Simulation summary

At the ωB97X-D3(BJ) level, gaseous Ni(CO)3(PMe3)⁻ (doublet, anion of: tricarbonyl(trimethylphosphine)nickel) (remark: the ion is at best metastable) shows a highest Hirshfeld spin population on one carbonyl ligand of 0.61 and a Hirshfeld spin population on the trimethylphosphine ligand of 0.08. At the ωB97X-D3(BJ) level, gaseous Mo(CO)4(CNMe)⁺ (doublet, cation of: tetracarbonyl(methyl isocyanide)molybdenum) shows a highest Hirshfeld spin population on one carbonyl ligand of 0.12 and a Hirshfeld spin population on the methyl isocyanide ligand of 0.06. At the ωB97X-D3(BJ) level, gaseous Ni(CO)3(CNMe)⁻ (doublet, anion of: tricarbonyl(methyl isocyanide)nickel) (remark: the ion is at best metastable) shows a highest Hirshfeld spin population on one carbonyl ligand of 0.08 and a Hirshfeld spin population on the methyl isocyanide ligand of 0.71. According to ωB97X-D3(BJ), gaseous Ni(CO)2(py)⁺ (doublet, cation of: dicarbonyl(pyridine)nickel) has a highest Hirshfeld spin population on one carbonyl ligand of 0.03 and a Hirshfeld spin population on the pyridine ligand of 0.04. At the ωB97X-D3(BJ) level, gaseous Ni(CO)2(PH3)⁺ (doublet, cation of: dicarbonyl(phosphine)nickel) shows a highest Hirshfeld spin population on one carbonyl ligand of 0.03 and a Hirshfeld spin population on the phosphine ligand of 0.04.